DFT results

[RPBE] scandium trialuminide (Pm-3m), L1_2 structure, equibiaxial tension in the (110) plane with equal in-plane strains, free along the normal (remark: not checked against measurements; in r2SCAN an instability sets in before the peak): ideal biaxial strength (first peak of the true stress) = 13.7 GPa, engineering biaxial strain at the peak stress = 20 %